DFT results

r2SCAN meta-GGA predicts that triclinic SrZr(PO4)2 (space group P-1, #2) has a volume of 13.1 Å³ per atom.
HSE06 hybrid DFT gives monoclinic Zn7HfPO4N5 (space group Cc, #9) a net moment of 0.00 μB per atom.
r2SCAN+rVV10 gives rhombohedral Li2Ca2MgSn2Te6 (space group R3m, #160) a density of 4.72 g/cm³, an energy above competing phases of 38 meV/atom and a cohesive energy of 3.49 eV/atom.
r2SCAN meta-GGA predicts that orthorhombic BaSrPt2O6 (space group Pmmn, #59) has an energy of formation of -1.66 eV per atom.